DFT results

Compound & Case & Method & Remark & Result \\
\hline
CH₃C(O)CHC(CH₂)O* → CH₃C(O)CHCCH₂* + O* on the Sc/Si-terminated ScSi(010) surface (lattice constants c < a < b) & - & harmonic transition-state theory on r²SCAN+rVV10//rev-vdW-DF2 & the same calculation in rev-vdW-DF2 missed its lab check on barriers; the program warned about an electronic state & log10 of the forward rate coefficient in s⁻¹ at 200 °C -0.6; log10 of the forward rate coefficient in s⁻¹ at 300 °C 1.7; log10 of the forward rate coefficient in s⁻¹ at 400 °C 3.4; log10 of the reverse rate coefficient in s⁻¹ per surface site at 300 °C, for unit coverages of the reacting species 0.9 \\
OH/H-terminated Ge(100)-(2×1), one of each per dimer, with all OH groups on the same side of the dimer row & reaction O-H* + SiH3(NiPr2) → O-SiH3* + HNiPr2 (first ligand exchange), cell cross-section 1.28 nm² parallel to the surface & HSE06-D3(BJ)//r²SCAN+rVV10 & not checked against measurements; includes a rearrangement after desorption; the by-product is still bonded & desorption energy E_des (gaseous product) -0.11 eV \\
F-covered Mo(100) at a coverage of 7.6 F atoms/nm², starting from the clean surface & simulation cell with a 0.79 nm² cross-section parallel to the surface & r²SCAN+rVV10 & r2SCAN+rVV10's magnetism here may be an artefact; this method missed its lab check on level shifts & electronic work function 5.35 eV; change in surface work function compared with the surface before modification 1.20 eV \\
an intermediate of the gas-phase silylation RhCl(CO)2 + Si2H6 → Rh(SiH3)(CO)2 + SiH3Cl & singlet, whose only reacting bonds are the old Rh-Cl and the new Rh-Si, off the path & PW6B95-D3(BJ)//ωB97X-D3(BJ) & not checked against measurements & 298 K enthalpy referenced to the isolated reactants -119.2 kJ mol⁻¹ \\
the gas-phase dissociative ionization e⁻ + SiH3(tBu) → SiH3 + tBu⁺ + 2 e⁻ & - & B2GP-PLYP-D3(BJ)//ωB97X-D3(BJ) & not checked against measurements & thermodynamic threshold energy at 0 K 10.00 eV \\
ion-pair process [AlF₃]2(g) + e⁻ → AlF₃⁺(g) + AlF₃⁻(g) + e⁻ & - & ωB97M-V//ωB97X-D3(BJ) & not checked against measurements; unsure, as CCSD(T) disagrees & thermodynamic threshold energy at 0 K 15.41 eV \\
reaction SiN(C(CH3)(NCH3))(CH3)* → Me-amd* + Si* on Si-terminated NiSi2(111) & Me-amd: N,N'-dimethylacetamidinate & harmonic transition-state theory on RPBE//rev-vdW-DF2 & - & log10 of the forward rate coefficient in s⁻¹ at 200 °C 6.9; log10 of the forward rate coefficient in s⁻¹ at 300 °C 8.1; log10 of the forward rate coefficient in s⁻¹ at 400 °C 8.9; log10 of the reverse rate coefficient in s⁻¹ per surface site at 300 °C, for unit coverages of the reacting species 5.1 \\
RuH(PF₃)⁺ + PF₃⁻ channel in the electron-impact ion-pair dissociation of gas-phase RuH(PF₃)₂ & - & B2GP-PLYP-D3(BJ)//ωB97X-D3(BJ) & not checked against measurements & thermodynamic threshold energy at 0 K 10.07 eV \\
diamond (carbon) & Hᵢ defect, lowest-energy configuration for each charge state & DD-r²SCAN & - & relaxation volume in charge state +1 with the Fermi level at the valence band maximum 3.7 Å3; relaxation volume in charge state +1 with the Fermi level at the conduction band minimum 4.6 Å3; lowest (most negative or least positive) strain derivative of the formation energy among defect orientations, (001) biaxial tension, charge state +1, Fermi level at the valence band maximum -193 meV/%; largest (most positive) strain derivative of the formation energy among defect orientations, (001) biaxial tension, charge state +1, Fermi level at the valence band maximum -192 meV/%; strain derivative of the defect formation energy for uniaxial stress along [110] (tensile strain positive), charge state +1, EF at the VBM, minimum over defect orientations -151 meV/%; strain coefficient of the formation energy (tension positive) for uniaxial loading along [110] with free lateral relaxation, most positive over orientations, charge +1, Fermi level at EV -40 meV/% \\
the reaction NbH(Cp)* → Nb(Cp)* + H* on Si-terminated NbSi2(10-12) & - & optB88-vdW//rev-vdW-DF2 & the same calculation in rev-vdW-DF2 missed its lab check & forward activation barrier from the adsorbed reactant 0.56 eV \\
a Si dangling bond (backed by three C) near the interface of SiO2 on the polar faces of 4H-SiC & 0.8 Å into the 4H-SiC from interface 1, the Si face, (0001), of 4H-SiC against SiO2, total charge 0, reaction: Si-H + H2O → Si-OH + H2 & HISS + transition-state theory with a kT/h prefactor & one path at one site in one model; not checked against measurements & log10 of the ZPE-corrected forward rate constant in s⁻¹ at 125 °C -12.6; log10 of the ZPE-corrected forward rate constant in s⁻¹ at 400 °C -2.0; log10 of the ZPE-corrected reverse rate constant in s⁻¹ at 125 °C -15.5; log10 of the ZPE-corrected reverse rate constant in s⁻¹ at 400 °C -3.7 \\
amorphous In-Ga-Zn-O (In:Ga:Zn = 1:2:1) & Ga atom (bonded to 4 O and 1 H; to 5 O without the defect; 2.06 Å from the defect) at interstitial H (charge -1; as H on metal; nearest metals Zn at 1.5 Å, Ga at 2.1 Å, In at 3.3 Å, Zn at 3.4 Å and Ga at 3.5 Å) & HSE06 on r²SCAN geometries & such values missed their lab check; a learned potential made the glass; usually not the lowest form at this charge; includes a lasting rearrangement of the glass & ⁷¹Ga quadrupolar coupling constant C_Q -11.3 MHz \\